Simulation summary

crystal & symmetry & functional & Re(ε) at 633 nm & imaginary part of the dielectric function at 633 nm \\
\hline
Co$_{3}$CuAl$_{4}$ & P4/mmm, tetragonal & DFT (r2SCAN) & -2.1 & 14 \\